DFT results

breaking of the Y-O bond in a cluster model of Y<sub>2</sub>O<sub>3</sub>, YF<sub>2</sub>(H<sub>2</sub>O)-OY(OH)<sub>2</sub>(H<sub>2</sub>O), on reaction with HF in the aqueous phase, 3 further explicit waters, etchant at 1 mol/L, a path on which the metal first binds the new group
functional: ωB97M-V/C-PCM//B3LYP-D4
remark: this method missed its lab check; includes the metal's uptake of water; the metal may hold too few waters; forms with a further bridge, which can be much lower, were left out
Gibbs energy of the reactant complex relative to the separated reactants (25 °C): -145.6 kJ/mol
Gibbs energy of the first transition state relative to the separated reactants (Y-F forms, 25 °C): -134.4 kJ/mol
Gibbs energy of the first intermediate relative to the separated reactants (with the bond whole and a new group other than water on the metal, 25 °C): -169.0 kJ/mol
Gibbs energy of the second intermediate relative to the separated reactants (with the bond whole and a new group other than water on the metal, 25 °C): -109.1 kJ/mol
Gibbs energy of the third transition state relative to the separated reactants (Y-O breaks, 25 °C): -106.5 kJ/mol
Gibbs energy of the product complex relative to the separated reactants (25 °C): -89.1 kJ/mol

breaking of the Si-O bond in a cluster model of SiO<sub>2</sub>, SiF<sub>3</sub>-OSi(OH)<sub>2</sub>F, on reaction with H<sub>3</sub>PO<sub>4</sub> in the aqueous phase, 3 further explicit waters, etchant at 1 mol/L, associative path
functional: PBE0-D3(BJ)/SMD//B3LYP-D4
remark: this method missed its lab check
Gibbs energy of the reactant complex relative to the separated reactants (25 °C): 8.4 kJ/mol
Gibbs energy of the first transition state relative to the separated reactants (Si-O forms, 25 °C): 19.4 kJ/mol
Gibbs energy of the first intermediate relative to the separated reactants (adduct, 25 °C): -4.8 kJ/mol
Gibbs energy of the second transition state relative to the separated reactants (Si-O forms, 25 °C): 31.2 kJ/mol
Gibbs energy of the second intermediate relative to the separated reactants (adduct, 25 °C): 17.5 kJ/mol
Gibbs energy of the third intermediate relative to the separated reactants (adduct, 25 °C): 37.4 kJ/mol

the aqueous oxidation of the Si-C bond of Si(OH)3-CH3 (a cluster model of a low-k organosilicate) by HO2⁻, 3 further explicit waters, etchant at 1 mol/L, multistep oxidation
functional: LC-ωPBE-D3(BJ)/SMD//B3LYP-D4
remark: this method missed its lab check
Gibbs energy of the reactant complex relative to the separated reactants (25 °C): -7.9 kJ/mol
Gibbs energy of the first transition state relative to the separated reactants (Si-O forms, 25 °C): 40.1 kJ/mol
Gibbs energy of the intermediate relative to the separated reactants (adduct, 25 °C): 34.8 kJ/mol
Gibbs energy of the second transition state relative to the separated reactants (C-O forms, Si-C breaks, O-O breaks and H transfer, 25 °C): 148.6 kJ/mol
Gibbs energy of the product complex relative to the separated reactants (25 °C): -327.7 kJ/mol

cleavage of the Sc–N bond by aqueous OH⁻ in the Sc(OH)<sub>2</sub>(H<sub>2</sub>O)-NHSc(OH)<sub>2</sub>(H<sub>2</sub>O) cluster model of ScN, 3 further explicit waters, etchant at 1 mol/L, hydrolysis
functional: r2SCAN-D4/SMD//B3LYP-D4
remark: this method missed its lab check; includes the metal's uptake of water; the metal may hold too few waters; forms with a further bridge, which can be much lower, were left out
Gibbs energy of the reactant complex relative to the separated reactants (25 °C): -77.0 kJ/mol
Gibbs energy of the transition state relative to the separated reactants (Sc-N breaks and H transfer, 25 °C): -43.1 kJ/mol
Gibbs energy of the product complex relative to the separated reactants (25 °C): -115.9 kJ/mol

Si–Si bond cleavage by water in the presence of aqueous F⁻ in the Si model cluster SiH<sub>2</sub>(SiH<sub>3</sub>)-SiH<sub>3</sub>, 3 further explicit waters, etchant at 1 mol/L, direct path with no adduct
functional: DLPNO-CCSD(T)/CBS//B3LYP-D4 plus ωB97M-V/SMD solvation
remark: this method missed its lab check
Gibbs energy of the reactant complex relative to the separated reactants (25 °C): 32.0 kJ/mol
Gibbs energy of the intermediate relative to the separated reactants (with the bond broken and a new group on the center, 25 °C): 109.6 kJ/mol
Gibbs energy of the second transition state relative to the separated reactants (H transfer, 25 °C): 110.8 kJ/mol
Gibbs energy of the product complex relative to the separated reactants (25 °C): -31.5 kJ/mol

oxidation of the Ga–As bond in the GaAs cluster model Ga(OH)<sub>2</sub>(H<sub>2</sub>O)-AsH<sub>2</sub> by H<sub>2</sub>O<sub>2</sub> in aqueous solution, 1 further explicit water, etchant at 1 mol/L, multistep oxidation
functional: PBE0-D3(BJ)/SMD//B3LYP-D4
remark: this method missed its lab check; includes the metal's uptake of water; the metal may hold too few waters
Gibbs energy of the reactant complex relative to the separated reactants (25 °C): -0.9 kJ/mol
Gibbs energy of the first transition state relative to the separated reactants (As-O forms, O-O breaks and 2 H transfers, 25 °C): 89.5 kJ/mol
Gibbs energy of the intermediate relative to the separated reactants (with the bond whole and no new group other than water on the metal after the oxidant has split, 25 °C): -278.1 kJ/mol
Gibbs energy of the product complex relative to the separated reactants (25 °C): -300.1 kJ/mol

the aqueous cleavage of the Si-C bond of Si(NH2)3-CH2SiH3 (a cluster model of SiCN) by HF2⁻, 3 further explicit waters, etchant at 1 mol/L, associative path
functional: r2SCAN-D4/SMD//B3LYP-D4
remark: this method missed its lab check
Gibbs energy of the reactant complex relative to the separated reactants (25 °C): 8.0 kJ/mol
Gibbs energy of the first transition state relative to the separated reactants (Si-F forms, 25 °C): 22.2 kJ/mol
Gibbs energy of the first intermediate relative to the separated reactants (adduct, 25 °C): -25.7 kJ/mol
Gibbs energy of the second transition state relative to the separated reactants (Si-O forms and H transfer, 25 °C): 59.2 kJ/mol
Gibbs energy of the second intermediate relative to the separated reactants (adduct, 25 °C): -14.6 kJ/mol
Gibbs energy of the third transition state relative to the separated reactants (Si-C breaks and H transfer, 25 °C): 81.2 kJ/mol

cleavage of the W–O bond by aqueous OH⁻ in the WO<sub>2</sub>(OH)-OWO<sub>2</sub>OH cluster model of WO<sub>3</sub>, no further explicit waters, etchant at 1 mol/L, hydrolysis
functional: r2SCAN-D4/SMD//B3LYP-D4
remark: this method missed its lab check; includes the metal's uptake of water; the metal may hold too few waters; with so few waters the separated reactants lie too high, so the etchant seems too reactive; forms with a further bridge, which can be much lower, were left out
Gibbs energy of the reactant complex relative to the separated reactants (25 °C): -153.3 kJ/mol
Gibbs energy of the transition state relative to the separated reactants (W-O breaks, 25 °C): -135.0 kJ/mol
Gibbs energy of the product complex relative to the separated reactants (25 °C): -140.0 kJ/mol

aqueous cleavage of the Ga-O bond of Ga(OH)2(H2O)-OSn(OH)3 (a cluster model of an oxide of In, Ga, Zn or Sn, such as IGZO or ITO) by F⁻, 3 further explicit waters, etchant at 1 mol/L, a path on which the metal first binds the new group
functional: LC-ωPBE-D3(BJ)/SMD//B3LYP-D4
remark: this method missed its lab check; includes the metal's uptake of water; the metal may hold too few waters; forms with a further bridge, which can be much lower, were left out
Gibbs energy of the reactant complex relative to the separated reactants (25 °C): -58.0 kJ/mol
Gibbs energy of the first transition state relative to the separated reactants (Ga-F forms and H transfer, 25 °C): -38.2 kJ/mol
Gibbs energy of the intermediate relative to the separated reactants (with the bond whole and a new group other than water on the metal, 25 °C): -66.7 kJ/mol
Gibbs energy of the second transition state relative to the separated reactants (Ga-O breaks, 25 °C): -49.1 kJ/mol
Gibbs energy of the product complex relative to the separated reactants (25 °C): -51.6 kJ/mol

the aqueous oxidation of the Si-Si bond of SiH3-SiH3 (a cluster model of silicon) by HO2⁻, 3 further explicit waters, etchant at 1 mol/L, multistep oxidation
functional: ωB97M-V/SMD//B3LYP-D4
remark: this method missed its lab check
Gibbs energy of the reactant complex relative to the separated reactants (25 °C): 26.9 kJ/mol
Gibbs energy of the first transition state relative to the separated reactants (Si-O forms, 25 °C): 31.6 kJ/mol
Gibbs energy of the intermediate relative to the separated reactants (with the bond whole, 25 °C): 20.1 kJ/mol
Gibbs energy of the second transition state relative to the separated reactants (Si-O forms, Si-Si breaks and O-O breaks, 25 °C): 50.9 kJ/mol
Gibbs energy of the product complex relative to the separated reactants (25 °C): -506.8 kJ/mol

the aqueous cleavage of the Al-Sb bond of Al(OH)2(H2O)-SbH2 (a cluster model of AlSb) by HBr, 3 further explicit waters, etchant at 1 mol/L, its parts already together, a path on which the metal first binds the new group
functional: ωB97M-V/C-PCM//B3LYP-D4
remark: this method missed its lab check; includes the metal's uptake of water; the metal may hold too few waters
Gibbs energy of the reactant complex relative to the separated reactants (25 °C): -22.7 kJ/mol
Gibbs energy of the first transition state relative to the separated reactants (Al-Br forms, 25 °C): -21.9 kJ/mol
Gibbs energy of the first intermediate relative to the separated reactants (with the bond whole and a new group other than water on the metal, 25 °C): -19.5 kJ/mol
Gibbs energy of the second transition state relative to the separated reactants (Al-Sb breaks, 25 °C): 17.6 kJ/mol
Gibbs energy of the second intermediate relative to the separated reactants (with the bond broken and a new group other than water on the metal, 25 °C): -10.7 kJ/mol
Gibbs energy of the third transition state relative to the separated reactants (H transfer, 25 °C): -11.2 kJ/mol

the aqueous cleavage of the Si-N bond of Si(SiH3)(NH2)2-NHSiH3 (a cluster model of silicon-rich nitride) by HF2⁻, 3 further explicit waters, etchant at 1 mol/L, associative path
functional: ωB97M-V/SMD//B3LYP-D4
remark: this method missed its lab check
Gibbs energy of the reactant complex relative to the separated reactants (25 °C): 30.0 kJ/mol
Gibbs energy of the first transition state relative to the separated reactants (Si-F forms, 25 °C): 31.9 kJ/mol
Gibbs energy of the first intermediate relative to the separated reactants (adduct, 25 °C): -34.0 kJ/mol
Gibbs energy of the second transition state relative to the separated reactants (Si-F forms, 25 °C): 23.8 kJ/mol
Gibbs energy of the second intermediate relative to the separated reactants (adduct, 25 °C): -1.9 kJ/mol
Gibbs energy of the third transition state relative to the separated reactants (H transfer, 25 °C): 24.1 kJ/mol

W–O bond cleavage in WO<sub>2</sub>(OH)-OWO<sub>2</sub>OH (a cluster model of WO<sub>3</sub>) by HF together with H<sub>3</sub>O⁺ in aqueous solution, 3 further explicit waters, etchant at 1 mol/L, its parts already together, a path on which the metal first binds the new group
functional: ωB97M-V/C-PCM//B3LYP-D4
remark: this method missed its lab check; includes the metal's uptake of water; the metal may hold too few waters; forms with a further bridge, which can be much lower, were left out
Gibbs energy of the reactant complex relative to the separated reactants (25 °C): 29.4 kJ/mol
Gibbs energy of the first transition state relative to the separated reactants (W-F forms and H transfer, 25 °C): 27.7 kJ/mol
Gibbs energy of the first intermediate relative to the separated reactants (with the bond whole and a new group other than water on the metal, 25 °C): -83.9 kJ/mol
Gibbs energy of the second transition state relative to the separated reactants (H transfer, 25 °C): -52.6 kJ/mol
Gibbs energy of the second intermediate relative to the separated reactants (with the bond whole and a new group other than water on the metal, 25 °C): -69.8 kJ/mol
Gibbs energy of the third transition state relative to the separated reactants (W-O breaks, 25 °C): -28.8 kJ/mol

the aqueous oxidation of the Ge-H bond of Ge(GeH3)3-H (a cluster model of germanium) by HO2⁻, 3 further explicit waters, etchant at 1 mol/L, one-step oxidation
functional: ωB97M-V/C-PCM//B3LYP-D4
remark: this method missed its lab check
Gibbs energy of the reactant complex relative to the separated reactants (25 °C): 28.8 kJ/mol
Gibbs energy of the product complex relative to the separated reactants (25 °C): -325.2 kJ/mol

hydrolytic cleavage of the silicon–oxygen bond of the SiO<sub>2</sub> model compound SiF<sub>3</sub>-OSiH<sub>3</sub> facilitated by aqueous NH<sub>3</sub>, 3 further explicit waters, etchant at 1 mol/L, associative path
functional: ωB97M-V/SMD//B3LYP-D4
remark: this method missed its lab check
Gibbs energy of the reactant complex relative to the separated reactants (25 °C): 28.9 kJ/mol
Gibbs energy of the first intermediate relative to the separated reactants (adduct, 25 °C): 10.6 kJ/mol
Gibbs energy of the second intermediate relative to the separated reactants (adduct, 25 °C): -38.4 kJ/mol
Gibbs energy of the third transition state relative to the separated reactants (Si-O forms, 25 °C): -9.4 kJ/mol
Gibbs energy of the third intermediate relative to the separated reactants (adduct, 25 °C): -14.1 kJ/mol
Gibbs energy of the fourth transition state relative to the separated reactants (3 H transfers, 25 °C): 21.3 kJ/mol

aqueous-phase Si–N bond breaking by H<sub>3</sub>PO<sub>4</sub> in silicon nitride modeled by the Si(NH<sub>2</sub>)<sub>2</sub>F-NHSiH<sub>3</sub> cluster, 6 further explicit waters, etchant at 1 mol/L, associative path
functional: ωB97M-V/C-PCM//B3LYP-D4
remark: this method missed its lab check
Gibbs energy of the reactant complex relative to the separated reactants (25 °C): 2.8 kJ/mol
Gibbs energy of the first transition state relative to the separated reactants (Si-O forms, 25 °C): 6.9 kJ/mol
Gibbs energy of the first intermediate relative to the separated reactants (adduct, 25 °C): -43.2 kJ/mol
Gibbs energy of the second transition state relative to the separated reactants (H transfer, 25 °C): -30.7 kJ/mol
Gibbs energy of the second intermediate relative to the separated reactants (adduct, 25 °C): -65.3 kJ/mol
Gibbs energy of the third transition state relative to the separated reactants (Si-O forms, 25 °C): -26.4 kJ/mol

the aqueous cleavage of the Si-O bond of SiF3-OSiH3 (a cluster model of SiO2) by H3PO4 with H3O⁺, 3 further explicit waters, etchant at 1 mol/L, its parts already together, associative path
functional: ωB97M-V/C-PCM//B3LYP-D4
remark: this method missed its lab check
Gibbs energy of the reactant complex relative to the separated reactants (25 °C): 31.0 kJ/mol
Gibbs energy of the first transition state relative to the separated reactants (Si-O forms, 25 °C): 42.9 kJ/mol
Gibbs energy of the first intermediate relative to the separated reactants (adduct, 25 °C): 28.9 kJ/mol
Gibbs energy of the second transition state relative to the separated reactants (H transfer, 25 °C): 47.3 kJ/mol
Gibbs energy of the second intermediate relative to the separated reactants (adduct, 25 °C): 39.4 kJ/mol
Gibbs energy of the product complex relative to the separated reactants (25 °C): 37.0 kJ/mol

the aqueous cleavage of the Si-N bond of Si(CH3)2(NH2)-NHSiH3 (a cluster model of SiCN) by H3PO4, 3 further explicit waters, etchant at 1 mol/L, associative path
functional: PBE0-D3(BJ)/SMD//B3LYP-D4
remark: this method missed its lab check
Gibbs energy of the reactant complex relative to the separated reactants (25 °C): -25.2 kJ/mol
Gibbs energy of the first transition state relative to the separated reactants (Si-O forms, 25 °C): 11.8 kJ/mol
Gibbs energy of the first intermediate relative to the separated reactants (adduct, 25 °C): -13.8 kJ/mol
Gibbs energy of the second transition state relative to the separated reactants (H transfer, 25 °C): -8.0 kJ/mol
Gibbs energy of the second intermediate relative to the separated reactants (adduct, 25 °C): -37.1 kJ/mol
Gibbs energy of the third transition state relative to the separated reactants (Si-N breaks, 25 °C): -28.7 kJ/mol

hydrolysis of the Si–C bond of Si(OSiH<sub>3</sub>)<sub>2</sub>(OH)-CH<sub>3</sub> (a low-k organosilicate cluster model) in aqueous solution, 3 further explicit waters, in pure water, associative path
functional: ωB97M-V/C-PCM//B3LYP-D4
remark: this method missed its lab check
Gibbs energy of the reactant complex relative to the separated reactants (25 °C): 18.4 kJ/mol
Gibbs energy of the first transition state relative to the separated reactants (Si-O forms and 2 H transfers, 25 °C): 119.8 kJ/mol
Gibbs energy of the intermediate relative to the separated reactants (adduct, 25 °C): 116.9 kJ/mol
Gibbs energy of the second transition state relative to the separated reactants (Si-C breaks and H transfer, 25 °C): 211.6 kJ/mol
Gibbs energy of the product complex relative to the separated reactants (25 °C): -69.1 kJ/mol

HF<sub>2</sub>⁻-mediated Si–O bond breaking with NH<sub>4</sub>⁺ participation in the SiO<sub>2</sub> model compound Si(OH)F<sub>2</sub>-OSiH<sub>3</sub> in water, 3 further explicit waters, etchant at 1 mol/L, its parts already together, associative path
functional: ωB97M-V/SMD//B3LYP-D4
remark: this method missed its lab check
Gibbs energy of the reactant complex relative to the separated reactants (25 °C): 20.4 kJ/mol
Gibbs energy of the first transition state relative to the separated reactants (Si-F forms, 25 °C): 22.4 kJ/mol
Gibbs energy of the first intermediate relative to the separated reactants (adduct, 25 °C): -6.1 kJ/mol
Gibbs energy of the second transition state relative to the separated reactants (Si-F forms and 3 H transfers, 25 °C): 32.0 kJ/mol
Gibbs energy of the second intermediate relative to the separated reactants (adduct, 25 °C): -23.2 kJ/mol
Gibbs energy of the third intermediate relative to the separated reactants (adduct, 25 °C): 11.2 kJ/mol

Si(NH<sub>2</sub>)<sub>3</sub>-N(SiH<sub>3</sub>)<sub>2</sub> + H2O reaction in aqueous solution (Si–N cleavage, silicon nitride cluster model), 3 further explicit waters, in pure water, associative path
functional: DLPNO-CCSD(T)/CBS//B3LYP-D4 plus ωB97M-V/SMD solvation
remark: this method missed its lab check
Gibbs energy of the reactant complex relative to the separated reactants (25 °C): 16.4 kJ/mol
Gibbs energy of the first transition state relative to the separated reactants (Si-O forms, 25 °C): 92.5 kJ/mol
Gibbs energy of the first intermediate relative to the separated reactants (adduct, 25 °C): 4.3 kJ/mol
Gibbs energy of the second intermediate relative to the separated reactants (adduct, 25 °C): 66.1 kJ/mol
Gibbs energy of the third transition state relative to the separated reactants (Si-N breaks, 25 °C): 77.7 kJ/mol
Gibbs energy of the product complex relative to the separated reactants (25 °C): -40.9 kJ/mol

aqueous cleavage of the Si-O bond of Si(OH)2-O in the ring Si(OH)2O(SiH2O)3 (a cluster model of SiO2) by water (helped by H3PO4), 3 further explicit waters, etchant at 1 mol/L, associative path
functional: PBE0-D3(BJ)/SMD//B3LYP-D4
remark: this method missed its lab check
Gibbs energy of the reactant complex relative to the separated reactants (25 °C): 15.7 kJ/mol
Gibbs energy of the first intermediate relative to the separated reactants (adduct, 25 °C): 86.7 kJ/mol
Gibbs energy of the second intermediate relative to the separated reactants (adduct, 25 °C): 92.4 kJ/mol
Gibbs energy of the third transition state relative to the separated reactants (Si-O breaks, 25 °C): 94.5 kJ/mol
Gibbs energy of the product complex relative to the separated reactants (25 °C): 19.2 kJ/mol

peracetic acid oxidation of the Ge-H bond of GeF<sub>3</sub>-H in water, 3 further explicit waters, etchant at 1 mol/L, multistep oxidation
functional: ωB97M-V/SMD//B3LYP-D4
remark: this method missed its lab check
Gibbs energy of the reactant complex relative to the separated reactants (25 °C): 33.2 kJ/mol
Gibbs energy of the first intermediate relative to the separated reactants (adduct, 25 °C): 11.5 kJ/mol
Gibbs energy of the second transition state relative to the separated reactants (Ge-O forms, 25 °C): 31.1 kJ/mol
Gibbs energy of the second intermediate relative to the separated reactants (adduct, 25 °C): 19.0 kJ/mol
Gibbs energy of the product complex relative to the separated reactants (25 °C): -389.6 kJ/mol

Si-Br cleavage by OH⁻(aq) in SiH<sub>3</sub>-Br, 3 further explicit waters, etchant at 1 mol/L, direct path with no adduct
functional: ωB97M-V/C-PCM//B3LYP-D4
remark: this method missed its lab check
Gibbs energy of the reactant complex relative to the separated reactants (25 °C): 33.0 kJ/mol
Gibbs energy of the product complex relative to the separated reactants (25 °C): -122.9 kJ/mol